hexagonal Zr3VC2 (P6_3/mmc); HSE06 (remark: not the ground state); density of states within about 0.4 eV of the Fermi level: 0.434 states/eV per atom; spin polarisation near the Fermi level: -13.96 %; largest spin moment on one atom: 2.210 μB
trigonal Zr2Si (P31m); r2SCAN+SOC; density of states within about 0.4 eV of the Fermi level: 0.735 states/eV per atom
Pb6Se5 (C2/m), In substituting for Pb (site 2 of 2), 1 in 18; HSE06 (remark: doubtful: the cells may differ in a second way, such as a distortion that only some of them made, so their differences needn't come from the stated change); density of states within about 0.4 eV of the Fermi level: 0.159 states/eV per atom
trigonal SnGeSi4 (P3m1), neutral Si vacancy (site 7 of 8), supercell size: 36 atoms; r2SCAN+SOC; density of states within about 0.4 eV of the Fermi level: 0.134 states/eV per atom
tetragonal SrMg5 (P4/mmm), neutral Sr vacancy, supercell size: 54 atoms; MS-PBEl; density of states within about 0.4 eV of the Fermi level: 0.505 states/eV per atom
orthorhombic Ir21Al2Cd (Immm); PBEsol; density of states within about 0.4 eV of the Fermi level: 0.834 states/eV per atom; energy of mixing from Ir7Cd and Ir7Al in the Fm-3m structure: -12.41 meV/atom
rhombohedral WRu3Ge4 (R3); HISS; density of states within about 0.4 eV of the Fermi level: 0.378 states/eV per atom
PtPd5GeSi2 (Amm2), Cd substituting for Pd (site 3 of 3), 1 in 20; r2SCAN; density of states within about 0.4 eV of the Fermi level: 0.190 states/eV per atom